Formula  Symmetry  Functional  Incompressibility [GPa]
Ce$_2$H$_4$Se  R$\bar{3}$m  r2SCAN  72